Relaxed structures from a DFT study of an O vacancy near the interface of Hf0.5Zr0.5O2/SiO2 on Si(001)

They can include metastable forms and reference structures, such as a clean host or a free molecule. Learned potentials proposed many of the starting structures, and made any amorphous part.

A periodic cell (H4Hf17O129Si122Zr16, charge +2), relaxed in HSE06:
288
Lattice="10.8885 0 0 0 10.8885 0 1.0861 -0.355 38.0228" pbc="T T T"
O 2.856 2.725 0.11
O 8.33 8.109 0.183
Si 4.028 3.852 0.295
Si 9.458 9.274 0.284
Si 1.598 1.733 0.415
Si 2.007 7.07 0.407
Si 4.106 9.396 0.435
Si 7.208 6.979 0.507
Si 7.508 1.808 0.594
Si 9.175 3.579 0.625
Si 2.828 0.06 1.625
Si 0.241 8.161 1.564
Si 8.477 0.021 1.727
Si 5.667 2.786 1.667
Si 3.029 5.464 1.727
Si 0.107 2.766 1.849
Si 8.31 5.393 1.809
Si 5.637 8.199 1.751
Si 4.269 1.384 2.99
Si 9.786 6.8 3.01
Si 1.532 9.543 3.013
Si 1.561 4.16 3.075
Si 4.349 6.803 3.135
Si 7.034 9.574 3.06
Si 9.789 1.298 3.195
Si 6.926 4.111 3.166
Si 5.63 0.032 4.391
Si 2.929 2.746 4.385
Si 8.354 2.711 4.439
Si 0.217 5.493 4.447
Si 2.918 8.193 4.389
Si 8.406 8.171 4.38
Si 5.649 5.471 4.545
Si 0.259 10.845 4.504
Si 1.61 1.38 5.797
Si 6.986 1.369 5.785
Si 4.253 4.086 5.81
Si 9.736 4.095 5.779
Si 1.574 6.85 5.785
Si 7.062 6.841 5.814
Si 4.289 9.546 5.769
Si 9.739 9.504 5.804
Si 8.366 0.004 7.118
Si 0.217 2.735 7.138
Si 5.64 2.733 7.142
Si 2.916 5.479 7.14
Si 5.666 8.197 7.144
Si 2.956 0.023 7.164
Si 8.399 5.454 7.169
Si 0.212 8.164 7.167
Si 4.322 1.381 8.53
Si 9.721 1.367 8.481
Si 1.568 4.122 8.495
Si 7.002 4.087 8.499
Si 4.299 6.816 8.499
Si 9.752 6.813 8.542
Si 1.577 9.533 8.503
Si 7.035 9.552 8.509
Si 11.062 -0.018 9.831
Si 2.962 2.79 9.838
Si 5.702 0.026 9.877
Si 8.349 2.714 9.853
Si 5.655 5.452 9.864
Si 11.11 5.451 9.889
Si 2.958 8.189 9.864
Si 8.376 8.183 9.882
Si 1.568 1.384 11.072
Si 9.688 4.094 11.191
Si 1.594 6.831 11.226
Si 6.997 6.821 11.225
Si 4.365 9.537 11.21
Si 7.036 1.362 11.293
Si 4.324 4.11 11.274
Si 9.714 9.542 11.273
Si 2.979 0.097 12.402
Si 11.055 2.657 12.421
Si 2.976 5.523 12.607
Si 8.356 5.476 12.577
Si 5.693 8.177 12.646
Si 11.116 8.181 12.588
Si 8.339 -0.035 12.704
Si 5.688 2.736 12.658
Si 1.518 4.052 13.686
Si 1.687 9.612 13.746
Si 4.29 1.324 13.933
Si 9.797 1.329 13.936
Si 7.038 4.124 14.021
Si 9.739 6.827 13.954
Si 4.277 6.902 14.068
Si 7.014 9.485 14.165
Si 2.619 2.538 15.032
Si 10.937 5.177 15.073
Si 0.586 0.201 15.157
Si 8.742 2.975 15.197
Si 3.305 8.769 15.203
Si 5.103 10.406 15.233
Si 5.894 5.753 15.325
Si 8.247 7.857 15.489
O 1.582 1.413 15.62
O 9.851 4.086 15.715
O 7.073 6.774 15.809
H 0.831 5.785 16.176
O 3.014 3.417 16.36
O 8.179 2.213 16.545
H 5.366 -0.064 16.643
O 11.233 10.267 16.574
O 2.52 8.644 16.686
O 5.219 5.325 16.758
O 8.904 8.108 17.009
Si 1.315 9.357 17.505
Si 2.584 3.413 17.901
Si 7.886 2.678 18.049
O 6.45 3.422 18.068
O 1.065 3.984 18.141
O 10.036 5.947 18.081
Si 5.324 4.576 18.157
Si 9.813 7.545 18.224
O 11.256 8.266 18.24
O 2.716 1.9 18.449
O 9.212 3.495 18.561
O 3.811 4.202 18.639
Si 10.495 4.508 18.662
O 1.996 10.244 18.697
O 7.617 1.426 19.027
Si 2.167 0.772 19.421
O 5.919 5.488 19.374
O 9.107 7.821 19.717
O 0.721 1.338 19.93
O 6.788 10.012 20.04
Si 7.696 0.471 20.298
O 10.69 4.729 20.266
O 9.31 0.25 20.543
O 3.13 0.618 20.733
Si 6.285 5.139 20.896
Si 10.566 1.084 21.09
O 7.743 4.561 21.296
Si 9.189 8.042 21.308
Hf 5.954 8.758 21.287
O 5.154 4.103 21.522
O 6.279 6.643 21.549
O 7.209 1.066 21.715
O 10.244 9.082 21.847
O 10.066 2.416 21.949
Zr 9.707 4.499 21.863
O 3.061 5.586 21.888
O 4.123 8.117 21.918
O 7.771 8.533 22.08
O 9.342 6.628 22.153
O 1.523 7.699 22.201
O 11.376 0.47 22.413
Si 3.802 4.216 22.367
Si 2.962 7.11 22.443
O 2.759 2.925 22.532
Hf 3.452 0.82 22.62
O 5.224 10.343 22.553
Zr 0.732 9.256 23.206
O 11.237 4.846 23.265
Zr 7.531 6.599 23.343
O 2.652 9.956 23.254
O 5.003 1.939 23.528
Hf 6.62 0.803 23.577
Hf 10.282 1.491 23.924
O 6.408 5.006 23.882
O 3.853 4.505 24.003
O 8.813 4.88 24.026
O 8.376 1.967 24.054
O 3.3 7.16 24.113
O 5.842 7.596 24.105
Zr 4.445 9.141 24.189
Hf 1.817 4.034 24.388
O 11.482 7.869 24.738
O 10.618 10.609 24.743
Zr 10.326 6.145 24.769
O 8.649 7.478 24.82
O 6.207 10.132 24.896
O 3.643 0.395 25.029
O 11.259 2.741 25.036
Zr 7.444 3.633 25.095
Hf 5.029 5.92 25.097
O 6.554 1.668 25.56
O 1.279 5.501 25.603
Zr 4.506 2.192 25.681
O 2.673 2.993 25.957
O 5.559 4.012 26.022
Hf 2.127 7.354 26.126
O 3.679 8.802 26.063
O 6.672 6.274 26.384
O 3.702 6.04 26.571
O 9.746 6.042 26.639
O 8.588 9.804 26.56
Zr 6.788 -0.221 26.823
O 1.452 0.755 26.896
Hf 8.26 7.616 26.856
O 1.257 9.136 26.936
Hf 10.509 10.452 26.85
O 7.982 3.774 26.957
Zr 3.016 10.496 26.997
O 9.945 1.509 27.056
O 4.687 0.909 27.333
Hf 0.97 2.673 27.338
O 6.502 8.82 27.605
Zr 6.501 4.94 27.998
O 1.914 6.928 28.14
O 9.94 7.959 28.079
O 7.27 1.164 28.216
O 10.397 3.939 28.195
Hf 8.876 2.516 28.447
O 2.277 3.791 28.393
O 4.917 3.721 28.581
Zr 3.372 5.511 28.614
O 8.014 6.214 28.604
Hf 9.946 5.882 28.824
O 5.213 6.439 28.905
O 2.751 9.765 28.947
O 10.598 10.375 28.908
Zr 11.68 8.541 29.069
Zr 5.611 1.922 29.29
O 0.954 1.884 29.352
O 7.323 3.487 29.466
Hf 5.782 8.371 29.478
O 5.412 10.501 29.665
O 3.745 1.532 29.937
O 11.049 6.95 30.163
O 9.296 1.895 30.307
Hf 2.372 2.993 30.304
O 2.881 5.109 30.457
O 7.391 8.243 30.451
Hf 3.626 10.397 30.597
Zr 10.884 0.506 30.671
O 9.568 4.682 30.778
O 4.418 8.517 30.954
O 11.738 9.38 30.96
O 5.85 2.531 31.311
Zr 7.933 3.286 31.509
O 1.96 0.887 31.639
O 1.047 3.679 31.718
Si 10.585 4.517 32.021
Si 7.723 8.425 32.025
O 3.513 3.397 32.131
O 7.065 4.966 32.152
O 9.881 0.139 32.347
O 2.407 7.23 32.337
O 9.179 7.852 32.264
Hf 11.164 7.883 32.264
O 7.484 9.973 32.389
Si 4.836 2.612 32.597
Zr 2.525 5.203 32.599
O 7.814 1.719 32.666
O 11.246 5.827 32.673
O 3.187 9.861 32.733
O 6.507 7.62 32.83
O 4.26 1.116 32.9
Si 8.41 0.268 33.016
O 4.736 5.986 33.041
Si 2.739 0.5 33.052
O 9.752 3.628 33.123
Hf 4.057 7.982 33.065
Si 6.385 5.973 33.193
O 5.436 3.317 33.924
O 11.168 8.75 34.018
O 1.917 0.812 34.358
O 2.441 5.262 34.522
O 8.258 0.101 34.624
O 7.197 5.867 34.587
Si 9.984 3.462 34.808
O 3.412 7.663 34.893
O 11.511 2.904 35.119
O 8.782 2.53 35.291
O 9.636 4.938 35.338
O 9.256 7.488 35.314
O 3.484 2.548 35.367
Si 1.954 1.969 35.521
Si 5.109 2.805 35.471
Si 10.737 8.178 35.47
O 6.201 1.584 35.583
Si 8.49 6.084 35.573
Si 2.442 6.514 35.562
Si 7.813 1.272 35.656
O 11.82 7.025 35.791
O 5.435 3.812 36.699
O 10.801 9.251 36.699
O 1.875 1.276 36.97
O 2.865 5.941 37.004
O 8.171 0.834 37.145
O 7.875 6.011 37.06
H 5.836 9.609 37.241
H 10.708 3.623 37.294
O 4.107 7.911 37.974

A periodic cell (H4Hf17O129Si122Zr16, charge +1, net moment 1 μB), relaxed in HSE06:
288
Lattice="10.8885 0 0 0 10.8885 0 1.0861 -0.355 38.0228" pbc="T T T"
O 2.868 2.723 0.136
O 8.341 8.108 0.203
Si 4.037 3.854 0.292
Si 9.469 9.275 0.275
Si 1.607 1.73 0.417
Si 2.021 7.071 0.392
Si 4.125 9.397 0.438
Si 7.215 6.979 0.508
Si 7.517 1.806 0.59
Si 9.189 3.577 0.626
Si 2.844 0.06 1.625
Si 0.258 8.162 1.555
Si 8.494 0.022 1.724
Si 5.682 2.791 1.667
Si 3.041 5.467 1.722
Si 8.324 5.391 1.807
Si 5.653 8.2 1.758
Si 0.12 2.764 1.856
Si 4.289 1.383 2.988
Si 9.806 6.799 3.004
Si 1.551 9.538 3.01
Si 1.58 4.159 3.074
Si 4.364 6.8 3.134
Si 7.055 9.574 3.061
Si 9.806 1.294 3.196
Si 6.945 4.109 3.167
Si 5.652 0.032 4.391
Si 2.951 2.745 4.384
Si 8.374 2.709 4.44
Si 0.238 5.493 4.444
Si 2.938 8.192 4.389
Si 8.43 8.17 4.378
Si 5.669 5.47 4.545
Si 0.28 10.842 4.503
Si 1.634 1.375 5.795
Si 7.01 1.365 5.786
Si 4.278 4.081 5.811
Si 9.76 4.092 5.777
Si 1.597 6.846 5.785
Si 7.087 6.838 5.812
Si 4.313 9.544 5.768
Si 9.764 9.499 5.804
Si 8.393 0.001 7.118
Si 0.244 2.733 7.136
Si 5.668 2.73 7.144
Si 2.942 5.476 7.139
Si 5.693 8.195 7.142
Si 2.983 0.02 7.164
Si 8.425 5.451 7.168
Si 0.239 8.16 7.168
Si 4.351 1.376 8.531
Si 9.751 1.362 8.479
Si 1.597 4.116 8.495
Si 7.034 4.082 8.501
Si 4.329 6.811 8.497
Si 9.782 6.806 8.543
Si 1.607 9.528 8.504
Si 7.063 9.548 8.508
Si 11.094 -0.021 9.83
Si 2.993 2.786 9.838
Si 5.732 0.021 9.878
Si 8.385 2.709 9.855
Si 5.687 5.449 9.862
Si 11.142 5.445 9.89
Si 2.991 8.183 9.865
Si 8.407 8.18 9.88
Si 1.604 1.376 11.072
Si 9.728 4.084 11.195
Si 1.63 6.822 11.228
Si 7.03 6.818 11.223
Si 4.399 9.528 11.214
Si 7.07 1.356 11.292
Si 4.358 4.107 11.273
Si 9.749 9.536 11.27
Si 3.012 0.087 12.405
Si 11.103 2.651 12.429
Si 3.017 5.519 12.613
Si 8.392 5.472 12.569
Si 11.153 8.175 12.585
Si 8.377 -0.042 12.701
Si 5.722 2.732 12.654
Si 5.73 8.17 12.65
Si 1.573 4.04 13.699
Si 1.723 9.601 13.752
Si 4.329 1.315 13.929
Si 9.837 1.317 13.932
Si 9.778 6.819 13.944
Si 7.074 4.123 14.01
Si 4.317 6.898 14.08
Si 7.059 9.475 14.165
Si 2.667 2.52 15.053
Si 10.982 5.174 15.064
Si 0.619 0.184 15.166
Si 8.778 2.971 15.176
Si 3.35 8.774 15.214
Si 5.152 10.403 15.229
Si 5.935 5.741 15.335
Si 8.295 7.846 15.491
O 1.617 1.397 15.607
O 9.889 4.081 15.682
O 7.114 6.768 15.805
H 0.877 5.788 16.16
O 3.075 3.343 16.401
O 8.203 2.211 16.509
H 5.415 -0.06 16.635
O 11.282 10.264 16.586
O 2.584 8.675 16.701
O 5.267 5.297 16.758
O 8.967 8.097 16.994
Si 1.372 9.372 17.534
Si 2.619 3.379 17.942
Si 7.932 2.664 18.026
O 10.104 5.935 18.036
O 6.477 3.376 18.056
O 1.104 3.976 18.114
Si 5.368 4.546 18.164
Si 9.879 7.527 18.212
O 11.319 8.252 18.224
O 9.245 3.509 18.503
O 2.708 1.894 18.557
O 3.852 4.188 18.643
Si 10.537 4.499 18.65
O 2.035 10.251 18.732
O 7.737 1.393 18.98
O 5.976 5.457 19.367
Si 2.127 0.765 19.522
O 9.178 7.782 19.693
O 0.612 1.27 19.902
O 6.829 10.037 20.006
O 10.719 4.706 20.244
Si 7.655 0.523 20.317
O 9.227 0.27 20.74
O 2.967 0.641 20.899
Si 6.312 5.095 20.903
Si 10.548 1.071 21.154
Hf 6.031 8.704 21.205
O 7.778 4.531 21.278
Si 9.264 7.999 21.292
O 5.176 4.067 21.511
O 7.032 1.246 21.614
O 6.275 6.582 21.569
O 3.163 5.667 21.764
O 10.305 9.067 21.806
Zr 9.738 4.484 21.861
O 4.165 8.157 21.904
O 10.124 2.421 22.006
O 7.84 8.44 22.013
O 9.416 6.592 22.143
O 1.552 7.703 22.165
Si 3.798 4.28 22.3
O 11.457 0.47 22.428
O 2.65 3.116 22.38
Si 3.001 7.139 22.397
O 5.642 10.058 22.582
Hf 2.873 1.022 22.835
O 11.243 4.842 23.236
Zr 0.757 9.225 23.213
Zr 7.561 6.563 23.328
O 2.682 9.908 23.284
Hf 6.508 0.837 23.476
O 4.734 1.751 23.482
O 6.421 4.964 23.877
Hf 10.355 1.581 24.026
O 8.39 1.923 24.032
O 3.837 4.495 23.952
O 8.826 4.863 24
O 3.332 7.135 24.061
O 5.884 7.545 24.135
Zr 4.499 9.072 24.063
Hf 1.783 3.94 24.325
O 11.465 7.862 24.717
O 10.672 -0.223 24.77
Zr 10.352 6.097 24.779
O 8.663 7.449 24.806
O 5.993 10.244 24.979
O 3.266 0.581 25.111
Zr 7.446 3.61 25.089
Hf 5.016 5.884 25.078
O 11.036 2.976 25.27
O 6.466 1.753 25.428
O 1.314 5.524 25.541
Zr 4.431 2.192 25.66
O 2.617 3.059 25.985
O 5.524 4.031 26.037
O 3.625 8.852 25.965
Hf 2.131 7.364 26.095
O 6.665 6.268 26.382
O 8.53 9.796 26.506
O 3.718 6.091 26.577
O 9.74 6.03 26.651
Zr 6.715 -0.242 26.824
Hf 8.243 7.605 26.828
O 1.21 9.147 26.918
Zr 2.933 10.526 26.919
Hf 10.444 10.45 26.859
O 1.347 0.79 27.014
O 7.939 3.765 26.968
O 9.844 1.486 27.076
O 4.655 0.902 27.285
Hf 0.894 2.722 27.303
O 6.484 8.809 27.609
Zr 6.458 4.941 27.977
O 1.876 6.928 28.117
O 9.906 7.976 28.062
O 7.191 1.188 28.182
O 10.328 3.943 28.243
O 2.205 3.805 28.414
Hf 8.819 2.516 28.451
O 4.859 3.72 28.575
Zr 3.326 5.51 28.595
O 7.982 6.213 28.602
Hf 9.908 5.894 28.816
O 5.175 6.435 28.914
O 2.703 9.745 28.928
O 10.542 10.367 28.929
Zr 11.659 8.553 29.048
Zr 5.556 1.932 29.271
O 0.865 1.918 29.43
O 7.263 3.491 29.472
Hf 5.747 8.361 29.47
O 5.355 10.489 29.636
O 3.693 1.526 29.925
O 11.014 6.971 30.165
O 9.204 1.879 30.325
Hf 2.325 2.993 30.305
O 2.857 5.127 30.458
O 7.355 8.256 30.455
Hf 3.563 10.384 30.561
Zr 10.841 0.514 30.666
O 9.53 4.677 30.811
O 4.388 8.515 30.956
O 11.739 9.392 30.956
O 5.816 2.518 31.314
Zr 7.893 3.276 31.497
O 1.937 0.891 31.656
O 1.031 3.706 31.747
Si 10.556 4.526 32.043
Si 7.694 8.447 32.023
O 3.489 3.405 32.135
O 7.046 4.968 32.164
Hf 11.14 7.894 32.238
O 2.381 7.238 32.337
O 9.154 7.887 32.27
O 9.854 0.151 32.368
O 7.449 9.993 32.395
Si 4.809 2.618 32.6
Zr 2.497 5.211 32.579
O 7.783 1.741 32.71
O 11.21 5.846 32.685
O 3.175 9.867 32.738
O 6.491 7.632 32.84
O 4.237 1.135 32.948
Si 8.382 0.283 33.023
O 4.721 5.995 33.047
Hf 4.038 7.991 33.044
Si 2.725 0.503 33.054
O 9.749 3.626 33.156
Si 6.368 5.983 33.194
O 5.416 3.328 33.929
O 11.165 8.742 34.016
O 1.909 0.811 34.374
O 2.423 5.265 34.517
O 8.238 0.099 34.636
O 7.187 5.877 34.593
Si 9.978 3.462 34.823
O 3.4 7.675 34.892
O 11.503 2.902 35.154
O 8.784 2.528 35.331
O 9.253 7.488 35.329
O 3.474 2.556 35.399
O 9.625 4.934 35.368
Si 1.948 1.967 35.528
Si 5.1 2.813 35.467
Si 2.438 6.518 35.547
Si 10.738 8.174 35.461
O 6.192 1.595 35.602
Si 8.48 6.086 35.573
Si 7.803 1.273 35.662
O 11.818 7.029 35.816
O 5.431 3.818 36.703
O 10.796 9.252 36.696
O 1.879 1.271 36.984
O 2.876 5.947 36.995
O 7.867 6.021 37.068
O 8.155 0.824 37.156
H 5.861 9.611 37.249
H 10.739 3.632 37.307
O 4.129 7.911 37.981

A periodic cell (H4Hf17O129Si122Zr16), relaxed in HSE06:
288
Lattice="10.8885 0 0 0 10.8885 0 1.0861 -0.355 38.0228" pbc="T T T"
O 2.868 2.719 0.163
O 8.337 8.108 0.224
Si 4.04 3.849 0.293
Si 9.473 9.268 0.27
Si 1.606 1.724 0.423
Si 2.021 7.061 0.381
Si 4.125 9.393 0.44
Si 7.215 6.973 0.508
Si 7.518 1.799 0.586
Si 9.19 3.572 0.629
Si 2.844 0.054 1.63
Si 0.259 8.153 1.55
Si 8.497 0.017 1.722
Si 5.685 2.785 1.667
Si 3.04 5.463 1.721
Si 8.322 5.385 1.81
Si 5.652 8.194 1.76
Si 0.118 2.758 1.861
Si 4.289 1.379 2.989
Si 9.805 6.795 3.003
Si 1.548 9.53 3.009
Si 1.579 4.156 3.074
Si 4.36 6.797 3.135
Si 7.055 9.571 3.059
Si 9.802 1.289 3.2
Si 6.943 4.103 3.169
Si 5.65 0.027 4.391
Si 2.948 2.741 4.384
Si 8.37 2.704 4.443
Si 0.235 5.489 4.444
Si 2.934 8.187 4.391
Si 8.427 8.165 4.377
Si 5.664 5.466 4.545
Si 0.277 10.835 4.502
Si 1.629 1.371 5.794
Si 7.005 1.361 5.787
Si 4.274 4.078 5.811
Si 9.757 4.089 5.777
Si 1.592 6.842 5.787
Si 7.082 6.835 5.811
Si 4.309 9.54 5.768
Si 9.759 9.495 5.804
Si 8.387 -0.004 7.118
Si 0.239 2.728 7.135
Si 5.662 2.726 7.144
Si 2.935 5.472 7.14
Si 5.688 8.191 7.142
Si 2.977 0.016 7.163
Si 8.42 5.447 7.167
Si 0.233 8.156 7.169
Si 4.343 1.373 8.531
Si 9.745 1.359 8.479
Si 1.59 4.112 8.495
Si 7.027 4.079 8.501
Si 4.322 6.808 8.496
Si 9.774 6.803 8.543
Si 1.6 9.525 8.503
Si 7.056 9.544 8.508
Si 11.087 -0.023 9.83
Si 2.985 2.783 9.839
Si 5.724 0.019 9.877
Si 8.378 2.705 9.855
Si 5.679 5.445 9.862
Si 11.133 5.44 9.89
Si 2.983 8.18 9.863
Si 8.398 8.176 9.88
Si 1.595 1.375 11.074
Si 9.719 4.081 11.197
Si 1.621 6.818 11.225
Si 7.021 6.814 11.223
Si 4.389 9.528 11.212
Si 7.06 1.354 11.291
Si 4.349 4.104 11.274
Si 9.74 9.534 11.268
Si 3.002 0.086 12.406
Si 11.094 2.648 12.433
Si 3.007 5.517 12.612
Si 8.379 5.466 12.57
Si 5.719 8.169 12.646
Si 11.144 8.172 12.582
Si 8.366 -0.044 12.699
Si 5.711 2.729 12.655
Si 1.565 4.039 13.702
Si 1.711 9.599 13.749
Si 4.316 1.314 13.932
Si 9.823 1.315 13.932
Si 9.766 6.816 13.938
Si 7.059 4.122 14.015
Si 4.303 6.901 14.075
Si 7.046 9.472 14.16
Si 2.657 2.52 15.063
Si 10.972 5.176 15.063
Si 0.603 0.178 15.165
Si 8.763 2.967 15.18
Si 3.332 8.773 15.217
Si 5.139 10.399 15.229
Si 5.913 5.743 15.336
Si 8.285 7.845 15.484
O 1.603 1.392 15.59
O 9.877 4.081 15.661
O 7.103 6.766 15.785
H 0.867 5.793 16.154
O 3.059 3.334 16.41
O 8.193 2.207 16.507
H 5.41 -0.063 16.632
O 11.267 10.257 16.577
O 2.562 8.671 16.693
O 5.23 5.321 16.751
O 8.959 8.103 16.972
Si 1.357 9.375 17.543
Si 7.914 2.678 18.026
Si 2.599 3.381 17.958
O 6.469 3.413 18.009
O 10.085 5.939 18.011
O 1.088 3.996 18.099
Si 5.353 4.569 18.165
Si 9.856 7.528 18.209
O 11.298 8.254 18.217
O 9.236 3.515 18.481
O 2.668 1.901 18.571
O 3.841 4.193 18.638
Si 10.521 4.511 18.657
O 2.032 10.26 18.716
O 7.681 1.413 18.971
O 5.969 5.486 19.348
Si 2.079 0.769 19.544
O 9.13 7.785 19.663
O 11.426 1.231 19.852
O 6.754 10.059 19.994
O 10.71 4.729 20.237
Si 7.595 0.535 20.312
O 9.162 0.242 20.703
O 2.885 0.658 20.925
Si 6.338 5.126 20.886
Si 10.487 1.038 21.124
O 7.796 4.524 21.207
Hf 6.019 8.736 21.248
Si 9.244 8.001 21.27
O 5.213 4.098 21.495
O 6.996 1.275 21.605
O 6.309 6.609 21.554
O 3.217 5.712 21.743
O 10.33 9.038 21.736
O 10.093 2.412 21.942
Zr 9.729 4.473 21.867
O 4.158 8.201 21.922
O 7.85 8.49 22.018
O 9.377 6.591 22.105
O 1.554 7.697 22.172
O 2.711 3.148 22.313
Si 3.835 4.317 22.283
O 11.374 0.413 22.379
Si 3.011 7.162 22.411
O 5.634 10.102 22.606
Hf 2.812 1.077 22.889
O 11.258 4.846 23.209
Zr 0.736 9.223 23.196
O 2.636 9.924 23.306
Zr 7.574 6.61 23.352
Hf 6.512 0.881 23.488
O 4.735 1.798 23.532
O 3.841 4.527 23.931
O 6.444 4.994 23.873
Hf 10.458 1.612 23.992
O 8.405 2.003 24.004
O 8.841 4.892 23.982
O 3.333 7.163 24.075
O 5.875 7.578 24.124
Zr 4.468 9.141 24.095
Hf 1.782 3.842 24.24
O 11.462 7.855 24.721
O 10.716 -0.195 24.773
Zr 10.395 6.063 24.796
O 8.692 7.465 24.817
O 6.041 10.25 24.98
O 3.386 0.491 25.128
Zr 7.486 3.618 25.071
Hf 5.017 5.901 25.056
O 10.987 3.052 25.316
O 6.506 1.749 25.462
O 1.318 5.512 25.557
Zr 4.458 2.206 25.679
O 2.639 3.039 25.962
O 5.548 4.039 26.019
O 3.656 8.826 26.008
Hf 2.135 7.34 26.082
O 6.674 6.287 26.381
O 8.575 9.797 26.513
O 3.735 6.076 26.578
O 9.727 6.024 26.664
Zr 6.767 -0.224 26.806
Hf 8.263 7.607 26.825
Hf 10.487 10.469 26.84
O 1.23 9.147 26.926
Zr 2.968 10.514 26.934
O 1.392 0.805 27.011
O 7.953 3.763 26.974
O 9.879 1.491 27.107
Hf 0.9 2.744 27.247
O 4.68 0.917 27.325
O 6.514 8.83 27.619
Zr 6.466 4.943 27.952
O 1.883 6.919 28.121
O 9.921 7.958 28.083
O 7.217 1.184 28.2
O 10.345 3.95 28.268
O 2.213 3.797 28.408
Hf 8.838 2.528 28.453
O 4.869 3.715 28.558
Zr 3.332 5.504 28.578
O 7.982 6.205 28.613
Hf 9.911 5.894 28.814
O 5.176 6.439 28.915
O 2.721 9.726 28.948
O 10.565 10.36 28.927
Zr 11.672 8.546 29.044
Zr 5.562 1.924 29.249
O 0.865 1.911 29.457
O 7.262 3.485 29.477
Hf 5.758 8.359 29.459
O 5.365 10.484 29.66
O 3.701 1.521 29.94
O 11.023 6.965 30.183
O 9.202 1.876 30.339
Hf 2.329 2.985 30.291
O 2.868 5.119 30.459
O 7.36 8.249 30.463
Hf 3.577 10.379 30.571
Zr 10.846 0.508 30.656
O 9.524 4.665 30.836
O 4.408 8.507 30.972
O 11.744 9.384 30.962
O 5.82 2.51 31.321
Zr 7.89 3.262 31.483
O 1.946 0.875 31.673
O 1.04 3.704 31.749
Si 7.697 8.444 32.026
O 3.49 3.396 32.145
Si 10.561 4.514 32.053
O 7.059 4.959 32.177
Hf 11.141 7.883 32.22
O 2.386 7.231 32.337
O 9.156 7.886 32.286
O 9.862 0.145 32.377
O 7.45 9.99 32.405
Si 4.812 2.611 32.599
Zr 2.496 5.202 32.559
O 7.789 1.741 32.73
O 11.212 5.836 32.697
O 3.193 9.859 32.761
O 6.501 7.626 32.853
Si 8.391 0.281 33.022
O 4.243 1.134 32.976
Hf 4.048 7.98 33.03
Si 2.733 0.493 33.064
O 4.732 5.986 33.053
O 9.774 3.611 33.18
Si 6.377 5.978 33.195
O 5.417 3.322 33.936
O 11.179 8.725 34.017
O 1.919 0.8 34.39
O 2.429 5.253 34.513
O 8.248 0.092 34.642
O 7.193 5.87 34.603
Si 9.99 3.454 34.833
O 3.412 7.666 34.897
O 11.512 2.894 35.185
O 9.264 7.476 35.347
O 3.482 2.546 35.428
O 8.8 2.52 35.359
O 9.632 4.922 35.392
Si 1.956 1.956 35.535
Si 5.106 2.806 35.466
Si 2.45 6.507 35.533
Si 10.754 8.159 35.455
O 6.202 1.593 35.615
Si 8.488 6.076 35.574
Si 7.812 1.265 35.66
O 11.833 7.021 35.835
O 5.434 3.809 36.711
O 10.801 9.24 36.698
O 1.883 1.259 36.998
O 2.889 5.935 36.99
O 7.869 6.016 37.074
O 8.154 0.809 37.161
H 10.752 3.636 37.319
H 5.862 9.61 37.255
O 4.127 7.909 37.991
